At the r²SCAN+rVV10 level, monoclinic Bi2In3Sr2 [C2/m] (remark: metallic, and in good metals electrons carry most of the heat) shows a bulk over shear modulus of 4.35, a longitudinal sound speed of 2.61 km/s, a transverse sound speed of 1.09 km/s, a mean sound speed of 1.24 km/s, a Debye temperature of 116 K and a minimum lattice thermal conductivity of 0.27 W/(m K).
At the r2SCAN meta-GGA level, cubic BCRh6Y2 [Fm-3m] (remark: metallic, and in good metals electrons carry most of the heat) shows a bulk over shear modulus of 2.45, a longitudinal sound speed of 5.78 km/s, a transverse sound speed of 2.97 km/s, a mean sound speed of 3.33 km/s, a Debye temperature of 407 K and a minimum lattice thermal conductivity of 1.1 W/(m K).
According to r2SCAN meta-GGA, tetragonal AlLa14Mg [P4/mmm] (remark: metallic, and in good metals electrons carry most of the heat) has a bulk over shear modulus of 1.62, a longitudinal sound speed of 2.89 km/s, a transverse sound speed of 1.68 km/s, a mean sound speed of 1.86 km/s, a Debye temperature of 170 K and a minimum lattice thermal conductivity of 0.33 W/(m K).
According to r2SCAN meta-GGA, Ca3Rh4Al12 [P63/mmc] (remark: metallic, and in good metals electrons carry most of the heat) has a bulk over shear modulus of 1.50, a longitudinal sound speed of 6.97 km/s, a transverse sound speed of 4.14 km/s, a mean sound speed of 4.58 km/s, a Debye temperature of 532 K and a minimum lattice thermal conductivity of 1.3 W/(m K).
According to r2SCAN meta-GGA, Y2Ru2Si2B [C2/m] (remark: metallic, and in good metals electrons carry most of the heat) has a bulk over shear modulus of 1.79, a longitudinal sound speed of 6.03 km/s, a transverse sound speed of 3.41 km/s, a mean sound speed of 3.80 km/s, a Debye temperature of 438 K and a minimum lattice thermal conductivity of 1.1 W/(m K).
According to r2SCAN meta-GGA, orthorhombic TiZr2 [Cmcm] (remark: metallic, and in good metals electrons carry most of the heat) has a bulk over shear modulus of 2.29, a longitudinal sound speed of 5.14 km/s, a transverse sound speed of 2.70 km/s, a mean sound speed of 3.02 km/s, a Debye temperature of 324 K and a minimum lattice thermal conductivity of 0.76 W/(m K).
At the r2SCAN meta-GGA level, Y2SbO2 [I4/mmm] (remark: metallic, and in good metals electrons carry most of the heat) shows a bulk over shear modulus of 2.20, a longitudinal sound speed of 4.78 km/s, a transverse sound speed of 2.54 km/s, a mean sound speed of 2.84 km/s, a Debye temperature of 314 K and a minimum lattice thermal conductivity of 0.75 W/(m K).
At the r²SCAN+rVV10 level, Ba7Bi2SbO2 [I4/mmm] (remark: metallic, and in good metals electrons carry most of the heat) shows a bulk over shear modulus of 1.96, a longitudinal sound speed of 3.24 km/s, a transverse sound speed of 1.79 km/s, a mean sound speed of 1.99 km/s, a Debye temperature of 182 K and a minimum lattice thermal conductivity of 0.36 W/(m K).
According to r2SCAN meta-GGA, hexagonal BaIn2LaPd4 [P-6m2] (remark: metallic, and in good metals electrons carry most of the heat) has a bulk over shear modulus of 2.48, a longitudinal sound speed of 3.48 km/s, a transverse sound speed of 1.78 km/s, a mean sound speed of 1.99 km/s, a Debye temperature of 206 K and a minimum lattice thermal conductivity of 0.47 W/(m K).
According to r2SCAN meta-GGA, cubic LiMgPdSb [F-43m] (remark: metallic, and in good metals electrons carry most of the heat) has a bulk over shear modulus of 3.38, a longitudinal sound speed of 4.20 km/s, a transverse sound speed of 1.94 km/s, a mean sound speed of 2.18 km/s, a Debye temperature of 252 K and a minimum lattice thermal conductivity of 0.67 W/(m K).
At the r²SCAN+rVV10 level, tetragonal Cu2MnSiTe4 [I-42m] shows a bulk over shear modulus of 2.53, a longitudinal sound speed of 3.94 km/s, a transverse sound speed of 2.00 km/s, a mean sound speed of 2.24 km/s, a Debye temperature of 223 K and a minimum lattice thermal conductivity of 0.49 W/(m K).
According to r2SCAN meta-GGA, monoclinic CoFe3Ga [Cm] (remark: metallic, and in good metals electrons carry most of the heat) has a bulk over shear modulus of 2.09, a longitudinal sound speed of 5.73 km/s, a transverse sound speed of 3.10 km/s, a mean sound speed of 3.46 km/s, a Debye temperature of 450 K and a minimum lattice thermal conductivity of 1.3 W/(m K).